* amorphous In-Ga-Zn oxide (In:Ga:Zn = 1:3:6), Ga atom (bonded to 5 O; 3.68 Å from the defect) at interstitial H (charge +1; as a hydroxyl; nearest metals Ga at 2.4 Å, Ga at 2.5 Å, Zn at 2.8 Å, In at 3.4 Å and Zn at 3.5 Å): DFT (r2SCAN) (remark: such values missed their lab check; a learned potential made the glass) nuclear quadrupole coupling constant C_Q of ⁷¹Ga 26.5 MHz, quadrupole asymmetry parameter η 0.56
* Al8SbAs7 [F-43m, #216], Mo interstitial (Mo_i), ordered phase of the alloy, optimal growth conditions for incorporation, Mo chemical potential -0.16 eV relative to its elemental reference: r²SCAN with HSE06 band edges (remark: a lower state may be missing; not checked against measurements) defect formation energy at the valence band maximum (q = +2) 1.74 eV, defect formation energy at the valence band maximum (q = +1) 2.04 eV, defect formation energy at the valence band maximum (q = 0) 3.00 eV, formation energy ΔE_f with the Fermi level at the center of the bandgap 2.86 eV
* silicon (100) surface, initially bare with p(2×2) buckled dimers, with 5.1 × 10¹⁴ I atoms/cm² adsorbed, reaction I(g) → I(surface), A = 1.18 nm² per surface cell: r²SCAN+rVV10 (remark: this method missed its lab check on metals) mean energy of reaction for building up this coverage from zero -3.03 eV
* WC [P-6m2], Sb on W's site: DFT (r2SCAN) Sb Bader charge 1.33 e, atomic magnetic moment of antimony 0 μB, defect relaxation volume 4.9 Å³, d_min(Sb-C) 2.32 angstrom, d_min(Sb-W) 2.86 angstrom
* cubic perovskite strontium titanium oxide, substitutional Pd impurity at the Sr site (Pd_Sr): hybrid DFT (HSE06) nearest-neighbour Pd–O distance, charge state +2 1.86 angstrom, displacement of Pd from the lattice site in charge state +2 1.05 angstrom, nearest-neighbour Pd–O distance, charge state +1 2.04 angstrom, displacement of Pd from the lattice site in charge state +1 0.98 angstrom, nearest-neighbour Pd–O distance, charge state 0 2.01 angstrom, displacement of Pd from the lattice site in charge state 0 1.52 angstrom
* O vacancy close to the GaN(0001)/HfO2 interface, 3.9 Å deep in a-HfO2 on N-face GaN (000-1), interface 2, 4 Hf neighbours: hybrid DFT (HSE06) (remark: one site in one model; a metastable level; this method missed its lab check) vertical transition level relative to the valence band maximum of GaN, q = +1 → 0 3.70 eV, reorganisation energy released in charge state 0 after vertical charge transition from +1 1.03 eV, vertical transition level relative to the valence band maximum of GaN, q = 0 → +1 1.60 eV, reorganisation energy released in charge state +1 after vertical charge transition from 0 1.07 eV, ΔQ between the relaxed geometries of charge states +1 and 0 4.9 amu^½ Å
* a-GeSe2, reaction Ge-Se + HBr → Ge-Br + H-Se of one molecule with one Ge-Se bond, lowest-lying among such bonds considered: PBE0-D3(BJ) on r²SCAN+rVV10 geometries (remark: barely checked against measurements; a learned potential made the glass; probably about 0.2 eV too low, to judge by coupled cluster on molecules) energy of the transition state with respect to the separated reactants (free molecule and glass) 0.06 eV
* methyl-terminated OSG (SiCOH) with Me/Si ≈ 0.33 (Si30C10O55H30 cell), reaction Si-CH3 + HBr → Si-Br + CH4 of one molecule with one Si-CH3 bond, attack on Si bonded to 3 O and 1 C, cleaving one typical 1.83 Å bond to C that carries 3 H and 1 Si, at 109°, 111° and 112° to that bond: PBE0-D3(BJ) on r²SCAN+rVV10 geometries (remark: the glass is a bond-switching model) computed E_g (Γ point, unreacted cell without the molecule) 7.95 eV, computed band gap E_g of the simulation cell (Γ point, pre-reactive complex) 7.39 eV, computed supercell bandgap at the Γ point in the transition state 5.68 eV, computed Γ-point electronic gap of the cell in the reaction's final state 7.68 eV